Simulation summary

A C atom (bonded to H, 2 C and Hf, and to Ru of the surface) of intact adsorbed HfCp2Cl2 on clean Ru(0001) surface (coverage 0.99 per nm²) was studied in r²SCAN ΔSCF on r²SCAN+rVV10 geometries (remark: not checked against measurements; at best metastable, as a reacted form is lower), where its core-level C 1s binding-energy shift (relative to C bonded to H, 2 C and Hf in gaseous HfCp2Cl2, after adding the adsorbate-free surface's work function) equals -0.87 eV, its initial-state part of the C 1s shift (relative to C bonded to H, 2 C and Hf in gaseous HfCp2Cl2, after adding the adsorbate-free surface's work function) equals 1.50 eV and its final-state (screening) part of the C 1s shift (relative to C bonded to H, 2 C and Hf in gaseous HfCp2Cl2, after adding the adsorbate-free surface's work function) equals -2.37 eV.

Within r²SCAN+rVV10, the reaction O-H* + HfCl4 → O-HfCl3* + HCl at a full inhibitor layer of butanoic acid (bound by nPrCOOH + OH* → C4H7O2* + H2O; 3.4 per nm²), less one molecule per cell, on amorphous SiO<sub>2</sub> with 4.1 OH/nm² (1.45 nm² cell) (remark: not checked against measurements; one patch of a glass that a learned potential made; the separated products may be too high; the slab has a lower form) is found to have an overall energy change of reaction from isolated reactants to isolated products of -0.59 eV.

The etch step (*Si)SiH2F → *SiF + SiH2(g) (SiH2 leaving) on mono-H-terminated Si(111), one H per top-layer Si (1.15 nm² cell) was studied in r²SCAN+rVV10 (remark: the saddle covers only part of the step), where its silicon-fluorine distance in the transition-state geometry, for the bond that forms equals 1.78 Å, its r(Si-F) at the TS, bond broken equals 1.90 Å, its r‡(Si-Si), bond cleaved in the reaction equals 2.81 Å and its lower bound on the imaginary frequency of the first-order saddle point equals 145 cm-1.

Within r²SCAN with half a core hole, an O atom (neighbours Ga at 1.80 Å (which has 4 O), Ga at 1.98 Å (5 O), In at 2.15 Å (6 O)) in am-InGaZnO<sub>4</sub> (defect-free, quenched sample 6, 1 eV broadening, energy scale calibrated to ZnO's measured peak) (remark: not checked against measurements; a learned potential made the glass) is found to have an O K-edge absorption cross section at the 1st of 3 peaks of 0.99 Mb, a cross section at the 2nd of 3 maxima in the O K-edge NEXAFS of 0.97 Mb and an O K-edge absorption cross section at the 3rd of 3 peaks of 0.92 Mb.

Within r²SCAN+rVV10, tetrakis(dimethylamido)hafnium adsorbed on a full inhibitor layer of aniline (bound by aniline + OH* → C6H6N* + H2O; 4.2 per nm²), less one molecule per cell, on amorphous HfO2 with 6.7 OH per nm² (1.19 nm² cell) (remark: one patch of a glass that a learned potential made) is found to have a nearest molecule-to-inhibitor H-H distance of 2.12 Å, a height of the precursor Hf atom above the topmost heavy atom of the undisturbed layer of 0.7 Å and a total Bader charge of the adsorbed molecule of 0.00 e.

An O atom (neighbours Ga at 1.84 Å (which has 4 O), Ga at 1.84 Å (3 O), Zn at 1.96 Å (4 O); 2.39 Å from the defect) at an O vacancy holding one H (charge -1; as H on metal; the missing O was bonded to 3 Ga; nearest metals Ga at 1.8 Å, Ga at 2.4 Å, Ga at 2.5 Å, Ga at 2.6 Å and Zn at 3.0 Å) in gallium zinc oxide (amorphous, 2 Ga per 1 Zn) was studied in LAK ΔSCF on r²SCAN geometries (remark: not checked against measurements; a learned potential made the glass; metals trap two of the electrons, and in HSE06 such forms are almost never as stable as charge +1; without the cell's charged background, about 0.2 eV higher per unit of positive charge), where its E<sub>B</sub>(O 1s) − ⟨E<sub>B</sub>(O 1s, defect-free film)⟩ equals -0.50 eV.